Simulation summary

## CdSiN2 (I-42d)
DFT-r2SCAN results
formation enthalpy: -0.73 eV atom⁻¹

## Ti2Si (I4/mmm)
DFT-r2SCAN results
formation enthalpy: -0.36 eV atom⁻¹

## ZrMoAl (Amm2)
DFT-r2SCAN results
formation enthalpy: -0.37 eV atom⁻¹

## MgCdSi2As4 (I-4)
DFT-r2SCAN results
formation enthalpy: -0.31 eV atom⁻¹